DFT results

Formula & Space group & Method & Remark & Result \\
\hline
Nb$_{2}$VO$_{6}$ & P4$_{2}$/mnm & DFT-r2SCAN & - & D$_{calc}$ 5.37 g cm⁻³; energy relative to the most stable decomposition products -14 meV/atom; E$_{coh}$ 6.67 eV/atom \\
ecandrewsite (ZnTiO$_{3}$) & - & HSE06 (on a learned potential's structures, which DFT didn't relax again where its forces were small, with any size correction from that potential's own relaxations, and in HSE06's lattice) & here with no correction for the supercell's size & HSE06 migration energy for three-dimensional vacancy-mediated O diffusion 1.44 eV \\
HfTi3 & P63/mmc & r2SCAN+rVV10 & - & total magnetic moment per atom 0.00 μ_B/atom \\
Lu$_{3}$SbO$_{7}$ & Cmcm & DFT-HSE06 & - & heat of formation -3.02 eV/atom \\